{"formula": "AlN(11-20)/AlGa3N4(010) [wurtzite (11-20)] interface", "xc": "r2SCAN+rVV10", "work of separation per unit area [J/m2]": 4.84, "shortest interfacial contact distance [angstrom]": 1.88, "interface dipole potential step ΔV [eV]": -0.324}
{"formula": "Pt(111)/YAlO3(100) interface", "xc": "r2SCAN+rVV10", "remark": "this method failed a lab check: work of separation", "work of separation per unit area [J/m2]": 1.47}
{"formula": "BaWO4(101)/hexagonal CdSe(10-10) interface", "xc": "r2SCAN+rVV10", "work of separation per unit area [J/m2]": 0.457, "shortest interfacial contact distance [angstrom]": 2.29, "interface dipole potential step ΔV [eV]": -1.55}
{"formula": "Pnma Li3PO4(100) on Pnma LaBO3(011)", "xc": "r2SCAN+rVV10", "work of separation per unit area [J/m2]": 1.27, "shortest interfacial contact distance [angstrom]": 1.90, "interface dipole potential step ΔV [eV]": 1.04}